Computed values

compound, system, functional, remark, isotropic ¹¹B hyperfine coupling a [MHz], axial ¹¹B hyperfine coupling b (A∥ = a + 2b) [MHz], quadrupole coupling eQVzz/h of ¹¹B [MHz], net spin on the atom (in its Voronoi cell) [electrons]
zinc-blende boron nitride, "Mn_{B}, charge +1, spin 1/2, about D2d symmetry, nucleus: B with 4 N at 1.54 to 1.57 Å, 2.61 Å from the atom with the most spin, mean of 4 alike", PBEsol on HSE06 geometries, not a gapped ground state in this method, 11.2, 1.94, 0.47, 0.010